First-principles data

| formula | space group | functional | calculated bandgap [eV] |
|---|---|---|---|
| CoMnRhSi | F$\bar{4}$3m | PBEsol+DMFT | 0.00 |
| CaO$_{3}$Zn$_{2}$ | Immm | B3LYP | 3.37 |